DFT results

Calculations on the hexagonal beryllium selenide(112̄0) surface [P6₃/mmc, #194] with DFT (r2SCAN) yield a γ_surf of 0.1 J/m².

With r²SCAN+rVV10, we obtain for the (11-1) surface of Ag2In2TeS3 [C2] a γ_surf of 0.5 J/m².